DFT results

When Ir2NiRu (Pmmm) is calculated with r2SCAN, the zz component of the Ru electric-field-gradient tensor in its principal axis system is -0.43 ×10²¹ V/m² and the quadrupole asymmetry parameter for ruthenium is 0.46.
When Cs2Ag2Cd (R-3m) is calculated with r2SCAN+rVV10, the zz component of the Cs electric-field-gradient tensor in its principal axis system is -5.62 ×10²¹ V/m², the quadrupole asymmetry parameter for cesium is 0.00, the magnitude of the Cs quadrupole coupling constant is 0.466 MHz, the highest ν_NQR(Cs) is 0.100 MHz, the zz component of the Ag electric-field-gradient tensor in its principal axis system is 11.8 ×10²¹ V/m² and the quadrupole asymmetry parameter for silver is 0.00.
We ran r2SCAN on AuYZn11 (C2/m) and found that its zz component of the Au electric-field-gradient tensor in its principal axis system is -6.51 ×10²¹ V/m², its quadrupole asymmetry parameter for gold is 0.77, its magnitude of the Au quadrupole coupling constant is 86.1 MHz and its highest ν_NQR(Au) is 47.1 MHz.
We ran r2SCAN on In2PdPtSr (P4/nmm) and found that its zz component of the Pt electric-field-gradient tensor in its principal axis system is -4.20 ×10²¹ V/m² and its quadrupole asymmetry parameter for platinum is 0.00.